With r²SCAN, we obtain for monoclinic Ti2Al6Si (space group C2/m, monoclinic) (remark: metallic, and in good metals electrons carry most of the heat) a Pugh's ductility index (B/G) of 1.60, a P-wave velocity VP of 7.71 km/s, a sound velocity vT (shear mode) of 4.51 km/s, a mean sound speed of 5.00 km/s, a Debye characteristic temperature of 596 K and an amorphous limit of the lattice thermal conductivity of 1.5 W/m·K.
Calculations on SrCa3Zn4 (space group P4/mmm) with r²SCAN (remark: metallic, and in good metals electrons carry most of the heat) yield a Pugh's ductility index (B/G) of 1.56, a P-wave velocity VP of 4.06 km/s, a sound velocity vT (shear mode) of 2.39 km/s, a mean sound speed of 2.65 km/s, a Debye characteristic temperature of 267 K and an amorphous limit of the lattice thermal conductivity of 0.57 W/m·K.
With r²SCAN, we obtain for hexagonal YCo4Si (space group P-6m2, hexagonal) (remark: metallic, and in good metals electrons carry most of the heat) a Pugh's ductility index (B/G) of 2.22, a P-wave velocity VP of 5.79 km/s, a sound velocity vT (shear mode) of 3.07 km/s, a mean sound speed of 3.43 km/s, a Debye characteristic temperature of 426 K and an amorphous limit of the lattice thermal conductivity of 1.2 W/m·K.
With r2SCAN+rVV10, we obtain for triclinic C14H18F6N2O2 (space group P-1, triclinic) a Pugh's ductility index (B/G) of 2.42, a P-wave velocity VP of 3.70 km/s, a sound velocity vT (shear mode) of 1.91 km/s, a mean sound speed of 2.14 km/s, a Debye characteristic temperature of 311 K and an amorphous limit of the lattice thermal conductivity of 1.0 W/m·K.